Compound, Symmetry, Method, Remark, "Energy of mixing ΔE_mix (reference states: YSc5N6 and YAl5N6, both in space group C2/m) [meV/atom]"
monoclinic YSc4AlN6, "Cm, No. 8", DFT-LDA, doubtful: it includes the strain energy of another functional's geometry, 49.35